DFT results

We ran harmonic transition-state theory on rev-vdW-DF2 on the elementary step CH$_2$CHCH$_2$* + * → CH$_2$CHCH* + H* on NiSi$_2$(111) with Si termination (remark: this method missed its lab check on barriers) and found that its log10 of the forward rate coefficient in s⁻¹ at 200 °C is -0.6, its log10 of the forward rate coefficient in s⁻¹ at 300 °C is 2.0, its log10 of the forward rate coefficient in s⁻¹ at 400 °C is 3.8 and its log10 of the site-normalized backward rate constant in s⁻¹ at unit coverages, 300 °C is 2.2.